First-principles data

Task: estimate the r2SCAN+rVV10 result for the reaction N-H* + Mo(MeCp)(CO)2(NO) → N-Mo(CO)2(NO)* + MeCpH (Mo(MeCp)(CO)2(NO) = dicarbonyl(methylcyclopentadienyl)(nitrosyl)molybdenum) on amorphous Si3N4, surface groups: 4.3 NH2/nm² + 4.3 NH/nm² (1.16 nm² of surface per supercell) (remark: its edge-sharing tetrahedra may be unusually reactive; one patch of a glass that a learned potential made; the slab has a lower form).
Answer: length of the new Mo-N bond in the product 2.06 Å